DFT results

We ran WC on TiTaC2 (space group R-3m) (on the lattice of ScTaC2) and found that its D(E) averaged from about 0.2 eV below to about 0.2 eV above E_F is 0.331 states/eV per atom and its avg. Fermi velocity v_F is 6.277 10⁵ m/s.
We ran PBE+D3(BJ) on ScGa2P2As (space group P-6m2, no. 187) (on the lattice of ScIn2P2As) and found that its D(E) averaged from about 0.2 eV below to about 0.2 eV above E_F is 0.205 states/eV per atom.